Computed values

| crystal | space group | system | method | remark | result |
|---|---|---|---|---|---|
| Sc2ZrO | Cmmm | - | r²SCAN | - | density of states within about 0.2 eV of the Fermi level 0.882 states/eV per atom; mean Fermi velocity 3.041 10⁵ m/s; Drude plasma energy (mean over directions) 3.924 eV; resistivity times mean free path, ρλ (mean over directions) 11.62 10⁻¹⁶ Ω m² |
| Ti3Sn | #221 | - | rSCAN | - | density of states within about 0.2 eV of the Fermi level 1.235 states/eV per atom |
| Pd3FeZn2 | P4/mmm | on the lattice of Pd3FeCu2 | HSEsol | doubtful: the run may have ended in a false, metastable or unconverged electronic or spin state | density of states within about 0.2 eV of the Fermi level 0.378 states/eV per atom; spin polarisation near the Fermi level -35.56 % |
| Sr2Cd4AlInSi2 | #5 | at 1.5 GPa | r2SCAN+D4 | - | density of states within about 0.2 eV of the Fermi level 0.210 states/eV per atom |
| LaNiGa5 | #123 | - | DFT-LDA | - | density of states within about 0.2 eV of the Fermi level 0.403 states/eV per atom |
| Ti2NbMoSi4 | Pmm2 | - | HLE17 | - | density of states within about 0.2 eV of the Fermi level 0.650 states/eV per atom |
| LaPtSi | I41md | - | HSE12 | - | density of states within about 0.2 eV of the Fermi level 0.432 states/eV per atom |
| Sc2TeS | #194 | - | SCAN | - | density of states within about 0.2 eV of the Fermi level 0.337 states/eV per atom |
| full-Heusler LiPd2Ge | - | - | DFT-LDA | - | density of states within about 0.2 eV of the Fermi level 0.436 states/eV per atom; mean Fermi velocity 7.264 10⁵ m/s |
| η-Ti3N2 | - | at 5 GPa | HSE | - | density of states within about 0.2 eV of the Fermi level 0.249 states/eV per atom |
| ZrTiPbS2 | #63 | - | DFT-LDA | - | density of states within about 0.2 eV of the Fermi level 0.682 states/eV per atom |
| Ta2VC | P63/mmc | - | SCAN+rVV10 | - | density of states within about 0.2 eV of the Fermi level 0.999 states/eV per atom |
| Ti2TaSn | #63 | - | HISS | - | density of states within about 0.2 eV of the Fermi level 0.661 states/eV per atom |
| TiPtCuIn | #216 | - | LAK | - | density of states within about 0.2 eV of the Fermi level 0.389 states/eV per atom; mean Fermi velocity 2.969 10⁵ m/s |
| CaPtSn2Si | #107 | - | HSE | - | density of states within about 0.2 eV of the Fermi level 0.192 states/eV per atom; shear modulus (Hill average) 31.62 GPa; Young's modulus (Hill average) 84.08 GPa; elastic constant C11 116.7 GPa; elastic constant C12 54.94 GPa; elastic constant C13 68.60 GPa |
| dititanium oxide | #58 | - | SCAN+rVV10 | - | density of states within about 0.2 eV of the Fermi level 0.339 states/eV per atom |
| TaNbAu2 | #123 | - | HSE | doubtful | density of states within about 0.2 eV of the Fermi level 0.494 states/eV per atom; mean Fermi velocity 5.774 10⁵ m/s |
| Pb2FeWO6 | #225 | on the lattice of Ba2FeWO6 | LAK | - | density of states within about 0.2 eV of the Fermi level 0.226 states/eV per atom; spin polarisation near the Fermi level -100 %; largest spin moment on one atom 3.915 μB |
| Y2Ni2Te | #187 | -1% biaxial strain in the (0001) plane | HSEsol+SOC | - | density of states within about 0.2 eV of the Fermi level 0.712 states/eV per atom; energy relative to the unstrained cell 1.608 meV/atom; mean in-plane stress, positive in tension -0.935 GPa |
| MnAgZnIn | #99 | -0.75% uniaxial strain along [110] | HSE | doubtful: it relaxed to a cell whose proportions differ from the given one's by over 8% | density of states within about 0.2 eV of the Fermi level 0.285 states/eV per atom; spin polarisation near the Fermi level -15.11 %; largest spin moment on one atom 4.275 μB; energy relative to the unstrained cell 0.209 meV/atom; uniaxial stress, positive in tension -0.673 GPa |
| La2ZnSi | Amm2 | on the lattice of La2AlSi | HSE12 | - | density of states within about 0.2 eV of the Fermi level 0.591 states/eV per atom; mean Fermi velocity 2.639 10⁵ m/s |
| BaSbAs | #38 | at 1.5 GPa | r2SCAN+SOC | doubtful | density of states within about 0.2 eV of the Fermi level 0.260 states/eV per atom |
| Lu2RuAgC | #123 | - | DFT-LDA | - | density of states within about 0.2 eV of the Fermi level 0.481 states/eV per atom |
| VAuGa2 | #123 | - | GGA-PBEsol | - | density of states within about 0.2 eV of the Fermi level 0.427 states/eV per atom; mean Fermi velocity 3.923 10⁵ m/s; elastic constant C11 282.9 GPa; elastic constant C12 58.43 GPa; elastic constant C13 108.2 GPa; elastic constant C33 191.0 GPa |
| Zr2ZnAl | Cmmm | - | GGA-PBEsol | - | density of states within about 0.2 eV of the Fermi level 0.706 states/eV per atom; mean Fermi velocity 3.507 10⁵ m/s; shear modulus (Hill average) 47.90 GPa; Young's modulus (Hill average) 125.5 GPa; Drude plasma energy (mean over directions) 4.164 eV; resistivity times mean free path, ρλ (mean over directions) 12.51 10⁻¹⁶ Ω m² |
| TaSn2S2Se4 | #156 | - | MS-B86bl | - | density of states within about 0.2 eV of the Fermi level 0.290 states/eV per atom |
| Pb5Ge2Si3 | #44 | on the lattice of Sn5Ge2Si3 | HSE | - | density of states within about 0.2 eV of the Fermi level 0.162 states/eV per atom |
| Y5Mg | P-6m2 | on the lattice of Ca5Mg | rev-vdW-DF2 | - | density of states within about 0.2 eV of the Fermi level 2.106 states/eV per atom |
| SrZnGaGe2 | #119 | on the lattice of SrMgGaGe2 | r²SCAN | - | density of states within about 0.2 eV of the Fermi level 0.336 states/eV per atom; Drude plasma energy (mean over directions) 4.782 eV; Drude plasma energy (in the basal plane) 4.282 eV; Drude plasma energy (along c) 5.653 eV; resistivity times mean free path, ρλ (mean over directions) 17.65 10⁻¹⁶ Ω m²; resistivity times mean free path, ρλ (in the basal plane) 21.05 10⁻¹⁶ Ω m² |
| NbMo2VSi4 | #25 | - | r²SCAN | - | density of states within about 0.2 eV of the Fermi level 0.524 states/eV per atom |
| HfNbCSn | #187 | - | r2SCAN+SOC | - | density of states within about 0.2 eV of the Fermi level 0.557 states/eV per atom |
| SnPbGe4 | #44 | +2.25% shear strain between [010] and [100] | r2SCAN+SOC | - | density of states within about 0.2 eV of the Fermi level 0.123 states/eV per atom |